Computed values

When the gas-phase dissociation TiCl3(NEt2)⁺ → TiCl3⁺ + NEt2 is calculated with ωB97M-V//ωB97X-D3(BJ) (remark: not checked against measurements; the ion is at best metastable), the dissociation energy at 0 K is 3.52 eV. We ran CCSD(T)//ωB97X-D3(BJ) on the O⁻ + HOSFO⁺ ion-pair channel of gas-phase FSO3H under electron impact (parent molecule: fluorosulfonic acid) (remark: not checked against measurements) and found that its thermochemical threshold energy at 0 K is 14.20 eV.